First-principles data

PBE+D3(BJ) run on In2TeSe (R3m, No. 160), ultrathin sheet, N = 2 layers (remark: doubtful) finished: electron affinity χ = 4.72 eV